- BAlSb$_2$(11$\bar{2}$0) in R3m, 8.1 Å film: MACE-MPA-0 (machine-learned potential) surface energy 0.4 J/m²
- Cd2Sn2Hg4Te7S in I4/mmm: PBEsol density 8.360 g/cm³, mean distance to the nearest neighbour 2.926 Å, lattice constant a 6.012 Å, lattice constant c 24.07 Å, mean distance from Te to its 6 nearest neighbours 3.023 Å, mean distance from S to its 6 nearest neighbours 2.907 Å
- BiVP$_2$Br$_2$ in Pm: PBE+D3(BJ) mean spacing of the layers 5.742 Å
- W$_3$Ta$_2$MoB$_2$P$_2$ in Pm: TPSS (remark: doubtful: it includes the strain energy of another functional's geometry) formation energy -0.4 eV per atom
- GeSiO4 in C2221: MACE-MPA-0 (machine-learned potential) volume 16 Å³ per atom
- Hf$_2$Zr$_2$CN$_3$ in R$\bar{3}$m, O-on-N substitution ($\mathrm{O_{N}}$) (next to 3 Hf and 3 Zr), 16.7% O: PBE density of states within about 0.4 eV of the Fermi level 0.301 states/eV per atom
- Li3AlGa2S6 in C2: PBE+D3(BJ) volume 19 Å³ per atom
- ZnGeN$_2$(11$\bar{2}$0) in R3m, 8.0 Å film: PBEsol ionization potential 5.5 eV
- ScCoSi(010) in Pnma, 5.9 Å film: PET-OMat-S (machine-learned potential) surface energy 1.9 J/m²
- RuNiGe$_2$(100) in P2$_1$, 4.8 Å film: PBE work function 4.5 eV
- Tl$_2$VCS(11$\bar{2}$0) in P$\bar{6}$m2, 5.2 Å film: PBEsol work function 3.9 eV
- ordered W$_{0.5}$Mo$_{0.5}$N(11$\bar{2}$0) in P3m1, 8.7 Å film: LDA (remark: doubtful: it includes the strain energy of another functional's geometry) surface energy 1.8 J/m²
- WMoN in P2/m: r²SCAN density of states within about 0.2 eV of the Fermi level 0.525 states/eV per atom
- GaAlNP in R3m: PBE volume 16 Å³ per atom
- MnRuP$_2$(100) in Pmn2$_1$, 4.4 Å film: MACE-MPA-0 (machine-learned potential) surface energy 1.5 J/m²
- Ta$_2$VCN$_2$(010) in Amm2, 17.8 Å film: LDA calculated band gap 0.0 eV